First-principles data

In the lab, CuN3 (I41/a) at ambient pressure shows a band gap of 4.17 eV. Calculations on CuN3 (No. 141) (P = 4 GPa) with DFT-HSE06 yield a calculated bandgap of 1.9 eV.

In the lab, unstrained Ni2Si (Pnma) shows a band gap of 0 eV (metallic, no gap). Calculations on delta-Ni2Si (uniaxial strain ε = +2% along [010]) with DFT-HSE06 yield a calculated bandgap of 0.0 eV.

Calculations on Cd2Cu3AsO6 (No. 12) with DFT-r2SCAN yield a mean bond length between the Cu site and its 2 nearest neighbours of 1.830 Å.

Calculations on scheelite-type VYO4 (No. 88) (+1.2% equibiaxial strain in (100)) with OFR2 (remark: doubtful) yield a m_e* of 2.99 mₑ.

Calculations on GaMg2N (No. 166) with DFT-r2SCAN yield an electronic density of states near the Fermi level (within about 0.2 eV) of 0.241 states/eV per atom, an average v_F of 6.450 10⁵ m/s, a G_VRH of 36.68 GPa, an isotropic Young's modulus in the Voigt–Reuss–Hill (VRH) scheme of 93.30 GPa, a stiffness matrix element C11 of 178.9 GPa and a stiffness matrix element C12 of 46.54 GPa.

With DFT (LDA), we obtain for AlAuSiSe4 (No. 82) a volume per atom of 23 Å³/atom.

With DFT-PBEsol, we obtain for Co2Pu (No. 227) (remark: doubtful) an electronic density of states near the Fermi level (within about 0.2 eV) of 2.336 states/eV per atom, a DOS spin polarization near E_F of 73.03 %, a G_VRH of 47.18 GPa, an isotropic Young's modulus in the Voigt–Reuss–Hill (VRH) scheme of 126.4 GPa, a stiffness matrix element C11 of 178.6 GPa and a stiffness matrix element C12 of 107.9 GPa.

With PET-OMat-S+D3(BJ) (machine-learned potential), we obtain for Hg4MgSeTe4 (No. 160) a G_VRH of 10.90 GPa, an isotropic Young's modulus in the Voigt–Reuss–Hill (VRH) scheme of 29.95 GPa, a stiffness matrix element C11 of 60.48 GPa, a stiffness matrix element C12 of 31.30 GPa, a stiffness matrix element C13 of 27.93 GPa and a stiffness matrix element C33 of 62.01 GPa.

With DFT-PBEsol, we obtain for PbGeAs2O8 (No. 12) a Debye temperature from elastic constants of 382.7 K.

Calculations on C4H7BrINTe2 (No. 9) (uniaxial strain ε = +2% along [001]) with PET-OMat-S (machine-learned potential) yield a volume per atom of 19 Å³/atom.

Calculations on NiAg2Cu2Al5 (Cm) with r2SCAN+rVV10 yield a volume per atom of 15 Å³/atom.

Calculations on Bi3InSe2Te4 (No. 44) with DFT-PBEsol yield a ΔE_f of -0.1 eV/atom.

Calculations on Ta4V2FeCo (P4/mmm) with DFT-PBEsol yield a volume per atom of 14 Å³/atom.

Experiment gives FeCl2 (R-3m) a bulk modulus of 35.3 GPa. With optB88-vdW, we obtain for FeCl2 (No. 166) an incompressibility of 30 GPa.

With DFT-PBEsol, we obtain for RhW4MoTa6 (No. 44) a volume per atom of 16 Å³/atom.

Calculations on NiCoSe3 (No. 148) with DFT-r2SCAN yield a volume per atom of 17 Å³/atom.

With AM05, we obtain for MnGeO3 (No. 155) (remark: not the ground state) a calculated bandgap of 0.0 eV.

With DFT-PBEsol, we obtain for VMnAl2 (P4/mmm) a ΔE_f of -0.2 eV/atom.

Calculations on Bi3Cd4K (No. 123) with DFT-PBEsol (remark: without LO-TO splitting) yield a top zone-centre optical mode of 122 cm⁻¹.

With PET-OMat-S (machine-learned potential), we obtain for Ni6PtPd3 (No. 6) (ordered Pm structure with 54% unlike-atom pairs) a volume per atom of 13 Å³/atom.

Calculations on Cr4Mo2V3 (No. 164) (under +3% shear between [1-100] and [11-20]) with EV93 yield an electronic density of states near the Fermi level (within about 0.2 eV) of 0.567 states/eV per atom.

With DFT-PBEsol, we obtain for NbTa3C4 (No. 42) (with the lattice vectors of NbW3C4) an electronic density of states near the Fermi level (within about 0.2 eV) of 0.715 states/eV per atom.

Calculations on RhRb3O4 (No. 139) (with the lattice vectors of Cs3RhO4) with AM05 yield a magnetization M of 0.3 μB per atom.

With DFT (LDA), we obtain for PdPtZr3Hf3 (No. 146) (remark: doubtful: it includes the strain energy of another functional's geometry) a ΔE_f of -0.4 eV/atom.